Calculated properties

CNb2Sn2 [R-3m] by r²SCAN+rVV10 → atomic volume 17.4 Å³ per atom
Co3Cu8Ni [P3m1] by DFT (r2SCAN) → atomic volume 11.2 Å³ per atom
HgMo2Te4 [P-3m1] by HSE06+D3 → atomic volume 23.6 Å³ per atom
BiCuS [Pnma] by DFT (r2SCAN) → atomic volume 23.9 Å³ per atom
BiO2Sc [R-3m] by DFT (r2SCAN) → atomic volume 15.9 Å³ per atom
O2SrTl2 [P63mc] by rev-vdW-DF2 → atomic volume 21.1 Å³ per atom
Al3HgLiO12Si3 [P63] by DFT (r2SCAN) → atomic volume 13.9 Å³ per atom
P6Pt2Si [P21/c] by DFT (r2SCAN) → atomic volume 15.7 Å³ per atom
ClSeTa [Pmn21] by vdW-DF-cx → atomic volume 21.6 Å³ per atom
Al5Ba2LiMg2N8 [P42/m] by hybrid DFT (HSE06) → atomic volume 12.4 Å³ per atom
Li6BaCa3P2N8 [P-3m1] by DFT (r2SCAN) → atomic volume 11.7 Å³ per atom
Bi24Pb3S4Se12Te12Th [Cm] by r²SCAN+rVV10 → atomic volume 31.8 Å³ per atom
CuO8Sr4 [Cc] by r²SCAN+U+rVV10 → atomic volume 14.0 Å³ per atom
Cu2Ga2GeSiS8 [C2] by hybrid DFT (HSE06) → atomic volume 20.1 Å³ per atom
SrYSb [P4/nmm] by r²SCAN+rVV10 → atomic volume 32.8 Å³ per atom
Re4Si6W3Zr5 [Amm2] by DFT (r2SCAN) → atomic volume 15.9 Å³ per atom
SbScSe4Tl2 [R-3m] by r²SCAN+rVV10 → atomic volume 27.1 Å³ per atom
GeN2Sc2 [P4/nmm], nonmagnetic calculation by DFT (r2SCAN) → atomic volume 14.4 Å³ per atom
L21 GaNbRu2 by DFT (r2SCAN) → atomic volume 14.6 Å³ per atom
O31V13 [P-6] by r²SCAN+D4 → atomic volume 14.0 Å³ per atom
AlCa4Ga7O16 [Pmn21] by DFT (r2SCAN) → atomic volume 10.2 Å³ per atom
Ni8PtGa18S36 [C2/m] by r²SCAN+rVV10 → atomic volume 19.5 Å³ per atom
Cd2Cr3IrS8 [R-3m] by DFT (r2SCAN) → atomic volume 19.3 Å³ per atom
Mg5N4Sr [P-3m1] by hybrid DFT (HSE06) → atomic volume 12.8 Å³ per atom